Simulation summary

[DFT (PBE)] ScAlO3 (space group C2/m), -2.25% biaxial strain in the (001) plane: first-shell Al bond distance (max.) = 2.116 Å, out-of-plane strain ε⊥ for the (001) orientation = 1.593 %